hexagonal ZnPbTi4N2 (P-6m2), point defect O_N, doped with 12.5% oxygen by r²SCAN+rVV10 -> cell length a 3.083 Å, unit-cell edge length c 13.48 Å, average distance from the dopant site to its 6 nearest neighbors 2.128 Å, change in average atomic volume -0.073 %